DFT results

otherwise H-covered Ge(001) with a (2×1) reconstruction, reaction Si2H6(g) → SiH3* + SiH3* (dissociative adsorption; SiH3 goes to the Ge atom and SiH3 to the Ga atom) at the two atoms of one dimer (bare Ge and bare Ga), surface supercell of 2.56 nm² by HSE06-D3(BJ)//r2SCAN+rVV10 (remark: r2SCAN+rVV10 missed its lab check on barriers) → activation energy from the adsorbed state 0.62 eV, apparent activation energy (TS relative to the separated reactants) 0.03 eV, overall energy barrier (largest rise from any state to a later one) 0.62 eV